First-principles data

Crystal	System	Functional	Remark	Result
La/Nb co-substituted ZrO2 (monoclinic, P21/c) with cation fractions of 6.25% and 6.25%, respectively	Zr28La2Nb2O64 SQS supercell, one configuration, matched to the polar phase's (001) plane at -2% biaxial strain, own lowest-energy orientation	r2SCAN+rVV10	-	average Born effective charge of La 4.36 e; average Born effective charge of Zr 5.33 e; average Born effective charge of Nb 6.30 e; average Born effective charge of O -2.67 e
amorphous In-Ga-Zn-O (In:Ga:Zn = 10:1:1)	O atom (neighbours Ga at 1.86 Å (which has 4 O), In at 2.05 Å (5 O), In at 2.28 Å (6 O), In at 2.57 Å (6 O); 2.08 Å from the defect) at an O vacancy (charge +2; the missing O was bonded to 2 In and 1 Ga; nearest metals In at 2.0 Å, In at 2.2 Å, Ga at 2.3 Å, In at 3.6 Å and Zn at 3.8 Å)	r2SCAN with half a core hole	such values missed their lab check; a learned potential made the glass; includes a lasting rearrangement of the glass	O K-edge XANES onset shift (same atom, with defect minus without) -0.66 eV; change in oxygen K-edge X-ray absorption centroid energy from that of the same atom without the defect 0.00 eV